| Compound | Case | Theory | Relative energy of S = 3/2, referenced to S = 5/2 [kJ/mol] | Relative energy of S = 1/2, referenced to S = 5/2 [kJ/mol] |
|---|---|---|---|---|
| gaseous Mn(C2H12B2N)2 (C2H12B2N has SMILES [BH3-][N+]([BH3-])(C)C) | derived from the crystal (space group I-42d, 4 formula units per primitive cell) | r2SCAN on an unrelaxed geometry taken from a crystal | 176 | 208 |